Computed values

We ran HSE on an As dopant on a N site complexed with a Mn dopant on a Ga site in hexagonal gallium mononitride (charge 0, spin 2, about C3v symmetry, nucleus: Mn with 3 N at 1.99 to 2.00 Å and 1 As at 2.31 Å, part of the defect and with the most spin) (remark: transition-metal guests' couplings missed their lab check; the orbital term is left out, and may be large) and found that its ⁵⁵Mn isotropic hyperfine coupling constant is -86.8 MHz and its dipolar part T of the ⁵⁵Mn hyperfine interaction (A∥ = a_iso + 2T) is -25.2 MHz.
We ran DD-PBE0 on HSE06 geometries on Mn on Hf's site in HfSiO4 (space group I41/amd) (charge +1, spin 2, about Cs symmetry, nucleus: Mn with 6 O at 1.89 to 2.10 Å, part of the defect and with the most spin) (remark: transition-metal guests' couplings missed their lab check; the ground state is unsure; the orbital term is left out, and may be large) and found that its ⁵⁵Mn isotropic hyperfine coupling constant is -106 MHz and its dipolar part T of the ⁵⁵Mn hyperfine interaction (A∥ = a_iso + 2T) is 4.16 MHz.
We ran HSE on a Mn dopant on a Ti site in tetragonal strontium titanium trioxide (space group I4/mcm) (charge 0, spin 3/2, about C1 symmetry, nucleus: Mn with 6 O at 1.86 to 1.96 Å, part of the defect and with the most spin) (remark: transition-metal guests' couplings missed their lab check; some of the distortion may be the host's own; its structure isn't quite that of the measured centre; the orbital term is left out, and may be large) and found that its ⁵⁵Mn isotropic hyperfine coupling constant is -127 MHz and its dipolar part T of the ⁵⁵Mn hyperfine interaction (A∥ = a_iso + 2T) is 0.88 MHz.